compound  symmetry  case  functional  remark  result
bare Mo(110) versus amorphous Si3N4 with 4.3 NH2 and 4.3 NH per nm²  -  initial uptake of bis(acetylacetonato)dioxomolybdenum after the inhibitor acetylacetone (enol) (100 Pa; a layer with a one-molecule gap in each cell wherever it stays), precursor at 10 Pa  transition-state theory on rev-vdW-DF2//r²SCAN+rVV10 (no better than guessing on published processes)  this method missed its lab check on sticking probabilities; first steps on ideal surfaces, not a film's selectivity; one patch of a glass that a learned potential made; the slab has a lower form; this approach missed its lab check on selectivity; uptake on Mo(110) may be too high; uptake on Si3N4 may be too low  decadic logarithm of the uptake rate ratio r(Mo(110))/r(Si₃N₄) at 150 °C 3.0; decadic logarithm of the uptake rate ratio r(Mo(110))/r(Si₃N₄) at 250 °C 3.8; decadic logarithm of the uptake rate ratio r(Mo(110))/r(Si₃N₄) at 350 °C 4.2
CoTe₂  P-3m1  r2SCAN-optimized geometry  LAK + Boltzmann transport with a constant mean free path  the same calculation in r2SCAN missed its lab check; without dispersion, so weakly bound layers or chains may lie too far apart; so anisotropic that a polycrystal's value can lie far from the mean  ordinary RH (B ∥ a, B → 0, 295 K) 2.76 ×10⁻¹⁰ m³/C; initial slope dρ_H/dB of the ordinary Hall resistivity at 295 K for B ∥ c (negative if electron-like) 4.20 ×10⁻¹⁰ m³/C; ordinary RH at 295 K (low-field limit, directional average, negative if electron-like) 3.24 ×10⁻¹⁰ m³/C